DFT results

## SrBiFeTiO$_6$ in R3, #146
r2SCAN+U results
calculated density: 6.65 g cm⁻³

## NaV2O5 in Pmmn
r2SCAN+U results
calculated density: 3.49 g cm⁻³
energy relative to the most stable decomposition products: -4 meV atom⁻¹
observed: NaV2O5 (α', Pmn21): density 3.42 g/cm³ (directly measured density)

## Cs$_2$MgP$_2$O$_6$ in R$\bar{3}$m, #166
r2SCAN+rVV10 results
calculated density: 4.67 g cm⁻³
energy relative to the most stable decomposition products: 89 meV atom⁻¹
crystal binding energy relative to isolated atoms: 5.00 eV atom⁻¹

## K$_2$ZnV$_2$O$_7$ in C2/c, #15
r2SCAN+U results
calculated density: 3.00 g cm⁻³
energy relative to the most stable decomposition products: 11 meV atom⁻¹

## NaSn$_2$S$_4$ in R$\bar{3}$m, #166
r²SCAN results
calculated density: 4.00 g cm⁻³
energy relative to the most stable decomposition products: 71 meV atom⁻¹
crystal binding energy relative to isolated atoms: 3.43 eV atom⁻¹
density of states at the Fermi level: 0.33 per eV per atom

## YNbB$_4$ in P6/mmm, #191
r²SCAN results
calculated density: 5.94 g cm⁻³
energy relative to the most stable decomposition products: 49 meV atom⁻¹
crystal binding energy relative to isolated atoms: 6.63 eV atom⁻¹
density of states at the Fermi level: 0.15 per eV per atom

## Mg$_2$In$_2$S$_5$ in P$\bar{3}$m1, #164
optB86b-vdW results
calculated density: 3.61 g cm⁻³
energy relative to the most stable decomposition products: 28 meV atom⁻¹

## Zn$_3$FeSe$_4$ in Pmm2, #25
r²SCAN results
calculated density: 5.18 g cm⁻³
energy relative to the most stable decomposition products: 37 meV atom⁻¹
crystal binding energy relative to isolated atoms: 3.10 eV atom⁻¹